Computed values

According to r²SCAN, the (101) surface of YbMn4Al8 (space group I4/mmm) (ending in Al over Al and Mn2Al2) has a work function Φ of 4.36 eV. At the r²SCAN+U level, the (11-1) surface of NaMnGe2O6 (space group C2/c) (ending in NaO over Ge, from the bulk band edges) shows a VBM depth below vacuum of 6.19 eV.